DFT results

According to r2SCAN, CaPbO₃ (calcium metaplumbate) [Pnma, orthorhombic] has a m_h* (∥ a) of 1.0 m_0, a b-axis hole mass m_h,b of 1.6 m_0 and a c-axis hole mass m_h,c of 1.9 m_0. At the r2SCAN level, Sc₃Ti₄ [P6₃/m, hexagonal] shows a ⟨q_Bader⟩(Sc) of 0.85 e and a ⟨q_Bader⟩(Ti) of -0.64 e. At the r2SCAN level, RhPd [P3m1, trigonal] shows a Rh-4d N(E_F) per eV per Rh atom of 1.67 and a Pd-4d N(E_F) per eV per Pd atom of 1.33. According to r²SCAN shifted to the HSE06 gap, AgHg3F7 [C2/m] has a static refractive index n(0) of 1.75, a high-frequency relative permittivity of 3.07, a refractive index at 589 nm of 1.81, a Δn (long-wavelength limit) of 0.065, a birefringence (λ = 589 nm) of 0.077 and a direct absorption onset at α = 1 μm⁻¹ of 2.41 eV. According to r2SCAN, V₆MnGe [Pm3̄, cubic] has a ⟨q_Bader⟩(V) of 0.41 e, a ⟨q_Bader⟩(Mn) of -1.05 e and a ⟨q_Bader⟩(Ge) of -1.42 e. According to r2SCAN, La₆Mg₅Ga [Cmmm, orthorhombic] has an Im ε_inter at ħω = 3 eV of 10 and an Im ε_inter at ħω = 5 eV of 5.0. According to r²SCAN + SOC, GeIrTe [P21/c] has a spin-splitting energy ΔE (VB) of 0.00 meV, a VB spin-splitting coefficient α of 0.00 eV Å, a conduction-band spin splitting of 0.00 meV and a SOC-induced spin-splitting parameter α (conduction band) of 0.00 eV Å. At the HSE06 level, K₃Sm₂TbTe₆ [C2/m, monoclinic] (remark: 4f levels left out) shows a calculated band gap of 1.87 eV. At the r²SCAN+rVV10 level, CsCuTe3 [C2/c] shows a magnitude of C_Q(Cu) of 30.8 MHz and a Cu NQR frequency ν_NQR (highest line) of 15.9 MHz. According to r2SCAN, BaPtAg2In4 [R-3m] has a number of 5p electrons per barium atom in filled states of 5.9, a normalized first moment of the occupied Ba 5p projected density of states about E_F of -14.07 eV, a number of 5d electrons per platinum atom in filled states of 9.1, a normalized first moment of the occupied Pt 5d projected density of states about E_F of -3.34 eV, a number of 4d electrons per silver atom in filled states of 9.8 and a normalized first moment of the occupied Ag 4d projected density of states about E_F of -5.26 eV. At the r2SCAN level, Au₈In₃Sn [Cm, monoclinic] shows an electric field gradient V_zz at Sn of 4.55 ×10²¹ V/m² and an EFG asymmetry parameter η at the Sn site of 0.61. According to r2SCAN, La3Sc2S7 [C2/m] has a number of 5d electrons per lanthanum atom in filled states of 1.8, a number of 4f electrons per lanthanum atom in filled states of 0.2, a normalized first moment of the occupied La 4f projected density of states about E_F of -3.29 eV, a number of 3d electrons per scandium atom in filled states of 1.6, a number of 3p electrons per sulfur atom in filled states of 4.7 and a normalized first moment of the occupied S 3p projected density of states about E_F of -4.06 eV. At the r²SCAN+rVV10 level, C₁₆H₁₃N₃S [P1̄, triclinic] shows an average volume per atom of 9.8 Å³ per atom. At the r²SCAN+rVV10 level, RbCuScSe₃ [P2₁/m, monoclinic] shows a density of electronic states at ε_F of 0.44 per eV per atom. According to r2SCAN, ordered Hf₀.₇₅Zr₀.₂₅ [Imm2, orthorhombic] has a stiffness matrix element C11 of 183 GPa, a stiffness matrix element C12 of 65.0 GPa, a stiffness matrix element C13 of 70.0 GPa, a stiffness matrix element C22 of 193 GPa, a stiffness matrix element C23 of 65.2 GPa and a stiffness matrix element C33 of 182 GPa. At the HSE06 level, RbAg4Cl7 [Immm] shows a calculated band gap of 0.00 eV. According to r²SCAN+U, Ac₃FeO₆ [Cmc2₁, orthorhombic] has an average on-site plus induced spin moment μ_s per Fe of 5 μB. According to r2SCAN, Sc₆Ru₅Ge [Immm, orthorhombic] has a small-sphere absorption in water over the 400–700 nm range of 15 μm²/μm³ and a small-sphere absorption in water over the 700–1350 nm range of 6.4 μm²/μm³. At the r2SCAN level, Mo₃Al₂GeSi₃ [C2, monoclinic] shows a magnitude of C_Q(Ge) of 39.4 MHz and a Ge NQR frequency ν_NQR (highest line) of 6.45 MHz. According to r2SCAN, BaCu₄As₃ [P4/mmm, tetragonal] has an Im ε_inter at ħω = 3 eV of 5.3 and an Im ε_inter at ħω = 5 eV of 8.6. At the HSE06 level, LiSrScF₆ [P3̄1c, trigonal] shows a calculated direct gap E_g^dir of 9.81 eV and a calculated band gap including spin-orbit coupling of 9.77 eV. According to r2SCAN, Mn(BH₄)₂ (manganese borohydride) [P4̄n2, tetragonal] has a largest local spin moment inside an integration sphere of 4.00 μB, an average spin splitting in the highest 1 eV of occupied states of 0.007 eV, a mean spin-splitting energy over the first 1 eV of the unoccupied bands of 0.006 eV and a relative energy of the lowest-lying non-altermagnetic spin structure (lowest altermagnet taken as zero) of 1.2 meV per magnetic atom. According to r²SCAN+rVV10, C₁₈H₂₀CuN₆O₁₀ [P1̄, triclinic] has a mean Bader basin volume V_Bader of Cu of 10.2 Å³, a mean Bader basin volume V_Bader of C of 7.7 Å³, a mean Bader basin volume V_Bader of O of 16.8 Å³, a mean Bader basin volume V_Bader of N of 13.1 Å³ and a mean Bader basin volume V_Bader of H of 5.8 Å³. At the r²SCAN shifted to the HSE06 gap level, kyawthuite (BiSbO4) [C2/c] shows a direct absorption onset at α = 1 μm⁻¹ of 3.73 eV, a calculated absorption edge offset above E_g of 0.05 eV, a direct absorption onset at α = 10 μm⁻¹ of 4.33 eV, a direct absorption coefficient at 589 nm of 0.00 per μm and an ideal solar cell efficiency for a 0.5 μm thick absorber with direct absorption only of 0.4 %.